| Compound | Symmetry | Theory | Result |
|---|---|---|---|
| C34H26O4 | P-1, triclinic | r2SCAN+rVV10 shifted to the HSE06 gap | n at 589 nm 1.88 |
| C32H32N2O2 | P-1 | r2SCAN+rVV10 shifted to the HSE06 gap | n at 589 nm 2.68 |
| calcium lanthanum chromium oxide CaLaCr2O6 | Pmn21, orthorhombic | r2SCAN+U shifted to the HSE06 gap | n at 589 nm 1.72 |
| lithium zinc rhenium oxide Li4ZnReO6 | C2, monoclinic | r2SCAN shifted to the HSE06 gap | n at 589 nm 1.26 |
| YAl6Si18O2N30 | P1, triclinic | r2SCAN shifted to the HSE06 gap | n at 589 nm 1.64 |
| BiTiTeO6 | P-31c, trigonal | r2SCAN shifted to the HSE06 gap | n at 589 nm 1.85 |
| silver sulfide AgS2 | C2/m, monoclinic | r2SCAN+rVV10 shifted to the HSE06 gap | n at 589 nm 2.76 |
| C20H18Br4Cl2I2N2O2 | P-1, triclinic | r2SCAN+rVV10 shifted to the HSE06 gap | n at 589 nm 1.41 |
| potassium neodymium telluride KNd3Te8 | P21/c, monoclinic | r2SCAN+rVV10 shifted to the HSE06 gap | n at 589 nm 2.56 |
| CuMg2IrO6 | P1 | r2SCAN shifted to the HSE06 gap | n at 589 nm 3.64 |
| LiNpCl6 | C2/m | r2SCAN+rVV10 shifted to the HSE06 gap | refractive index at 589 nm in a direction 4° from the b axis 1.97; refractive index at 589 nm for light polarized at 37° to a 2.01; refractive index n for 589 nm light polarised at 18° to the c axis 2.06 |
| RbAuBr2Cl | I4/mmm, tetragonal | r2SCAN+rVV10 shifted to the HSE06 gap | n at 589 nm 1.40 |
| sodium iron vanadium sulfide NaFeVS3 | P21/m, monoclinic | r2SCAN shifted to the HSE06 gap | refractive index at 589 nm for light polarized at 20° to a 2.46; index of refraction along b at a wavelength of 589 nm 3.37; refractive index n for 589 nm light polarised at 43° to the c axis 4.14 |
| radium fluoride RaF4 | R-3m, rhombohedral | r2SCAN shifted to the HSE06 gap | real part of the refractive index at 589 nm with the electric field perpendicular to c 1.53; refractive index along the c axis at 589 nm 3.92 |
| Cs6Br5 | C2/m | r2SCAN+rVV10 shifted to the HSE06 gap | refractive index at 589 nm for light polarized at 24° to a 1.19; index of refraction along b at a wavelength of 589 nm 1.22; refractive index n for 589 nm light polarised at 44° to the c axis 1.36 |
| potassium lutetium iron sulfide KLuFeS3 | Cm, monoclinic | r2SCAN shifted to the HSE06 gap | refractive index at 589 nm for light polarized at 33° to a 2.10; index of refraction along b at a wavelength of 589 nm 2.26; refractive index n for 589 nm light polarised at 51° to the c axis 2.79 |
| DyVO3 | P21/c | r2SCAN+U shifted to the HSE06 gap | index of refraction along b at a wavelength of 589 nm 2.17; refractive index n for 589 nm light polarised at 3° to the c axis 2.19; refractive index at 589 nm nearly normal to the bc plane 2.35 |
| Tl2CrCl3F | Cmmm, orthorhombic | r2SCAN+U+rVV10 shifted to the HSE06 gap | RI at 589 nm (along a) 2.14; index of refraction along b at a wavelength of 589 nm 2.18; refractive index along the c axis at 589 nm 2.09 |
| CsBiZnTe3 | Cmcm | r2SCAN+rVV10 shifted to the HSE06 gap | n at 589 nm 3.63 |
| Ba3BiHf2O9 | P-3m1 | r2SCAN shifted to the HSE06 gap | real part of the refractive index at 589 nm with the electric field perpendicular to c 2.02; refractive index along the c axis at 589 nm 2.01 |
| C6N3S2F8 | P-1, triclinic | r2SCAN+rVV10 shifted to the HSE06 gap | n at 589 nm 1.31 |
| rubidium neptunium plutonium telluride Rb4NpPu3Te8 | R-3m, rhombohedral | r2SCAN+rVV10 shifted to the HSE06 gap | real part of the refractive index at 589 nm with the electric field perpendicular to c 3.19; refractive index along the c axis at 589 nm 2.38 |
| K2BrCl8 | P-1 | r2SCAN+rVV10 shifted to the HSE06 gap | n at 589 nm 1.53 |
| zinc manganese bromide Zn2MnBr8 | C2/m, monoclinic | r2SCAN+U+rVV10 shifted to the HSE06 gap | n at 589 nm 1.10 |